Calculated properties

Rb$_{3}$NbO$_{4}$ (P2$_{1}$3)
functional: HSE06
ΔE$_{f}$: -2.2 eV per atom